DFT results

Zr3FeCu in C2/m, (100) slab, 15.7 Å film by HSE03 (remark: doubtful: it includes the strain energy of another functional's geometry) → surface energy 1.76 J/m2
ZrTi3Ni4In2Sb2 in C2 by PET-OMat-S (machine-learned potential) → transverse speed of sound in a polycrystal 2.958 km/s, elastic Debye temperature 373.6 K